We ran hybrid DFT (HSE06) on RhCoNb$_{10}$ (C2/m) (-1.5% biaxial strain parallel to (100)) and found that its volume per atom is 16.5 Å³ per atom.